Computed values

compound	symmetry	method	hyperbolic bandwidth [eV]	average interband ε₂ between 800 and 2500 nm
Ni12InSb3	P4/mmm	r2SCAN	0.00	51
BaPdAuGa2	P4/nmm	r2SCAN	0.00	43
platinum dibismuthide	#157	r²SCAN+rVV10	0.00	46
InMg<sub>3</sub>Sr<sub>4</sub>	#123	r2SCAN	0.00	20
Rh<sub>5</sub>SiZr	#123	r2SCAN	0.00	45
Pd6BiSb	Pmma	r2SCAN	0.00	48
LaAgGa	C2/m	r2SCAN	0.00	29
Au5In2Sb2	P-1	r2SCAN	0.00	71